Computed values

## amorphous SiO₂ with a surface OH density of 4.1 nm⁻², band of the O-H stretch of hydrogen-bonded OH bonded to Hf and Si (one mode per cell) at the reacting site after the step O-H* + (O)2Hf(NEtMe)2* → (O)3Hf(NEtMe)* + HNEtMe (earlier: Hf(NEtMe)4 binds at O-H and loses NEtMe as HNEtMe, then the grafted group loses NEtMe as HNEtMe to another O-H), 1.5 nm² surface cell
DFT (PBEsol) results
remark: not checked against measurements; one small patch, and a learned potential made the glass; the product may have lower forms
infrared intensity (per cell, field normal to the surface): 3.0 km/mol